DFT results

When the reaction HF* → F* + H* on Ru/Si-terminated CsCl-type RuSi(110) precovered with 10.3 F per nm² (supercell area of 0.97 nm²) is calculated with optB88-vdW//rev-vdW-DF2 (remark: the same calculation in rev-vdW-DF2 missed its lab check on clean surfaces' barriers; the layer has a lower arrangement that the search missed; the barrier may be too high, as the path starts above the reactants' lowest state; the surface itself rearranges; counts from the reactant's rearranged layer; the top may be too high, as its layer is in a higher form than the reactant's; the search may have missed a lower arrangement of the layer; may include a further rebuilding of the surface; the layer is metastable; a lower path, on which other bonds change too, may exist), the TS energy vs. gas-phase reactant is 1.04 eV.